Formula, Case, Functional, Remark, Highest temperature of the ALD window (scanned from 50 to 400 °C) [°C]
"thermal ALD of rhodium on the (211) surface of rhodium by sequential exposure to [Rh(η5-C5H4Et)(η4-1,3-cyclohexadiene)] and N2H4", "doses: 10 Pa for 2 s then 100 Pa for 10 s, with 5 s purges, chd: 1,3-cyclohexadiene", a mean-field microkinetic model on rev-vdW-DF2 (worse than guessing on published processes), "this model missed its lab check; every site acts as a step edge in the model; the precursor already loosens a ligand as it lands; the model has no sink for the precursor's carbon, so any that stays limits growth; no sign that the precursor is stable; rests on which adsorbates are assumed to crowd each other; the precursor may go on decomposing, so the real window may end far lower; the film may be impure", 400